DFT results

| Formula | Space group | Method | ε∞ (r2SCAN) | lab value |
|---|---|---|---|---|
| AgAlSeS | Cc | r2SCAN | 5.68 | - |
| Mg2TeO5 | Cmcm, no. 63 | r2SCAN | 3.14 | - |
| BaTe2O6 | Cmcm, no. 63 | r2SCAN | 4.16 | - |
| γ-indium sesquiselenide | - | r2SCAN | 6.81 | In2Se3 (phase not stated): electronic permittivity 9.53 |
| Cs4AsH | C2/c | r2SCAN | 6.19 | - |
| chalcopyrite ZnSiAs2 | I-42d | r2SCAN | 10.98 | electronic permittivity 10.475 (along c) |
| thallium strontium fluoride (TlSrF5) | C2/c, no. 15 | r2SCAN | 2.78 | - |
| Cu2ZnSiTeSe3 | Cm, no. 8 | r2SCAN | 9.09 | - |
| InAsTe3 | R3m | r2SCAN | 27.45 | - |
| Ga2Ge2O7 | P21/c | r2SCAN | 3.37 | - |
| Sc4Ga2O9 | P21/c | r2SCAN | 4.10 | - |
| CsBaBi | Pnma | r2SCAN | 6.89 | - |